crystal & symmetry & case & method & remark & formation energy [eV per atom] \\
\hline
monoclinic Pt$_3$NiCo$_4$ & Cm & - & DFT (r2SCAN) & doubtful: it includes the strain energy of another functional's geometry & -0.08 \\
tetragonal TiSnBa$_2$O$_6$ & P4/mmm & initial symmetry P4/mmm & MACE-MPA-0 (machine-learned potential) & - & -2.77 \\